Calculated properties

1. HF-adsorbed rutile GeO2(110) (surface density 8.4 HF nm⁻², no preadsorbed species), removal of one surface atom as H2O(g), simulation cell with a 1.07 nm² cross-section parallel to the surface: rev-vdW-DF2//r2SCAN+rVV10 (remark: not checked against measurements; an upper bound; sensitive to the slab's thickness) minimum removal energy over the sites sampled, any ligands coming from the surface 0.89 eV
2. clean TiN(100), surface Ti atom (bonded to 5 N and H, and to Si of the adsorbate; 0.1 Å below the adsorbate-free surface's top heavy atom) beside the adsorbed product of the step SiH3(NiPr2) → SiH3* + NiPr2*, areal coverage of 0.86 per square nanometer: RPBE ΔSCF on r2SCAN+rVV10 geometries (remark: its lab check passed, but had no case like this; its calibration, in a metal, may not carry over; the product may have lower forms) Ti 2p3/2 BE (vs. EF, one-point calibration to experiment) 454.86 eV